compound; symmetry; functional; Reuss bulk modulus at 300 K by r2SCAN [GPa]; experiment
MgRuSb; P4/nmm, no. 129; r2SCAN, Reuss's bound at 300 K; 92.2; -
YAB (YAl3(BO3)4); -; r2SCAN, Reuss's bound at 300 K; 189; -
CsLiCl2; P4/nmm, no. 129; r2SCAN+rVV10, Reuss's bound at 300 K; 18.3; -
Tb3Te4Br; Pnma; r2SCAN, Reuss's bound at 300 K; 39.3; -
La2ThBe3Si3; P6_3/mcm, no. 193; r2SCAN+rVV10, Reuss's bound at 300 K; 91.6; -
DyPdGa; Pnma, no. 62; r2SCAN, Reuss's bound at 300 K; 98.3; -
LaTaO4; C2/c, no. 15; r2SCAN, Reuss's bound at 300 K; 124; -
zinc-blende BeS; F-43m; r2SCAN, Reuss's bound at 300 K; 93.7; bulk modulus 105 GPa
Zn5Al; Cmmm, no. 65; r2SCAN, Reuss's bound at 300 K; 78; -
Sc3AlN; Pm-3m; r2SCAN, Reuss's bound at 300 K; 111.6; -
Sn3Si; F-43m, no. 216; r2SCAN, Reuss's bound at 300 K; 49; -
BaCu2S2; P-3m1, no. 164; r2SCAN, Reuss's bound at 300 K; 62; -
SrHF; P-62m; r2SCAN, Reuss's bound at 300 K; 52; -
TiTaRe2; Fm-3m, no. 225; r2SCAN, Reuss's bound at 300 K; 265; -
Ca2RhH6; Fm-3m, no. 225; r2SCAN, Reuss's bound at 300 K; 51.8; -
anti-Ruddlesden–Popper Ca4As2O; I4/mmm, no. 139; r2SCAN, Reuss's bound at 300 K; 59; -